First-principles data

According to DFT (PBEsol), zincblende SnGe has a ΔE relative to P2 of -67.63 meV/atom.